crystal & space group & functional & net magnetic moment [μB/atom] \\
\hline
CoNi$_{14}$Cu & Amm2, No. 38 & DFT (r2SCAN) & 0.73 \\
Y$_5$Sc & Amm2, No. 38 & DFT (r2SCAN) & 0.68 \\
Y$_2$Pt$_2$Al$_3$ & C2/m, No. 12 & DFT (r2SCAN) & 0.07 \\
LaCeSe2F2 & P4mm & DFT (r2SCAN) & 0.17 \\
Ti$_4$NbPt$_5$ & P4/mmm, No. 123 & DFT (r2SCAN) & 0.00 \\
Y$_2$FeCo & Amm2, No. 38 & DFT (r2SCAN) & 0.00 \\
Fe$_4$Rh$_3$Ir & Pmmm, No. 47 & DFT (r2SCAN) & 2.20 \\
Rb$_2$PuTa$_3$O$_{12}$ & R$\bar{3}$m, No. 166 & DFT (r2SCAN) & 0.00 \\
TiV$_2$W & F$\bar{4}$3m, No. 216 & DFT (r2SCAN) & 0.00 \\
VRh$_4$Ga$_3$ & P4/mmm, No. 123 & DFT (r2SCAN) & 0.00 \\
CoNi$_8$Rh$_4$ & C2/m, No. 12 & DFT (r2SCAN) & 0.94 \\
Sr$_3$InTi$_2$O$_9$ & P$\bar{3}$m1, No. 164 & DFT (r2SCAN) & 0.07 \\